Computed values

According to MACE-MPA-0 (machine-learned potential), HfFeIr2Co2AlGa (P-4m2) (1 + 1 superlattice) has an energy of formation of -0.5 eV per atom.
According to PBEsol+D3(BJ), cubic potassium cadmium trifluoride (Pm3̄m) (remark: doubtful: it includes the strain energy of another functional's geometry) has an energy of formation of -2.4 eV per atom.
At the DFT (PBEsol) level, ordered CaAl₂Sn₀.₅Ge₀.₅ (Cmmm) shows an energy of formation of -0.2 eV per atom.
According to SOGGA, the Ag-In compound AgIn₂ (P6₃/mmc) (remark: doubtful: it includes the strain energy of another functional's geometry) has an energy of formation of 0.0 eV per atom.
According to DFT (PBEsol), the manganese palladium silicide MnPd₂Si (Cmcm) has an energy of formation of -0.5 eV per atom.
According to DFT (PBEsol), the Ca-Cd-Sn compound Ca₄CdSn₂ (R3̄m) has an energy of formation of -0.6 eV per atom.
At the PET-MAD-S 1.6 (machine-learned potential) level, the Li-Pd-Au compound LiPdAu (Imma) (1 + 1 superlattice) shows an energy of formation of -0.3 eV per atom.
At the DFT-LDA level, Nb10CuAg (Cmmm) (1 + 1 superlattice) (remark: doubtful: it includes the strain energy of another functional's geometry) shows an energy of formation of 0.1 eV per atom.
At the WC level, the Ti-Rh-Cu-Ni compound TiRhCu₂Ni₂ (Imm2) (1 + 1 superlattice) shows an energy of formation of -0.2 eV per atom.
At the DFT-LDA level, the silver platinum boride AgPtB (P3̄m1) (4 + 4 superlattice) shows an energy of formation of 0.2 eV per atom.
At the r2SCAN meta-GGA level, the niobium tungsten boride NbWB₄ (R3̄m) (2 + 2 superlattice) shows an energy of formation of -0.5 eV per atom.
According to r2SCAN meta-GGA, CHfNbS (P6̄m2) has an energy of formation of -1.3 eV per atom.
According to DFT (PBEsol), CuPdSe₂Te₂ (P2/m) (1 + 1 superlattice) has an energy of formation of -0.2 eV per atom.
At the PET-MAD-S 1.6 (machine-learned potential) level, Sr2AlInBi4 (P4/mmm) (1 + 1 superlattice) shows an energy of formation of -0.4 eV per atom.
According to HSE06 hybrid DFT, the lutetium silver telluride LuAgTe₂ (P3̄m1) has an energy of formation of -1.0 eV per atom.
According to TM, the magnesium zinc carbide MgZnC (P4/nmm) (3 + 3 superlattice) has an energy of formation of 0.4 eV per atom.